DFT results

formula	case	method	remark	stable charge state q at EF = EV (amorphous InGaZnO4) [e]	equilibrium charge state at EF = EC in a-InGaZnO4 [e]
interstitial carbon near the interface between amorphous SiO2 and the underlying amorphous InGaZnO4	1.4 Å from interface 2 on the a-InGaZnO4 side, q = +2: 1 Ga + 2 O neighbours, q = 0: 2 O + 1 Zn neighbours	HISS	one site in one model; shallow levels aren't counted; includes a wider rearrangement of the stack; the defect moves or rebonds away from this site	2	0.00